First-principles data

We ran r2SCAN+rVV10 on the reaction O-H* + O-SiH2(NEt2)* → (O)2SiH2* + HNEt2 (later ligand exchange; following O-H* + SiH2(NEt2)2 → O-SiH2(NEt2)* + HNEt2; the grafted Si is bonded to one O of the surface) on amorphous SiO$_2$ surface bearing 4.1 OH groups per nm² (1.45 nm² cell) (remark: this method missed its lab check on barriers; may be largely strain; one patch of a glass that a learned potential made) and found that its ΔE‡ is 0.50 eV, its barrier for the back reaction of the adsorbed products is 0.89 eV and its effective energy barrier including the desorption step (largest climb from any state to any later state) is 0.56 eV. We ran HSE06-D3(BJ)//r2SCAN+rVV10 with a ωB97M-V cluster correction on the etch step (*Si)2SiCl2 → the surface without it + SiCl2(g) (SiCl2 leaving; once the site has reacted with 1 HCl) on Si(100)-(2×1), with one H on each dimer atom (1.18 nm² cell) (remark: r2SCAN+rVV10 missed its lab check on barriers; a spin crossing wasn't calculated; its electronic state is in doubt; the saddle may be that of another motion) and found that its kinetic barrier is 3.05 eV and its E$_{TS}$ − E$_{products}$(ads) is 0.05 eV.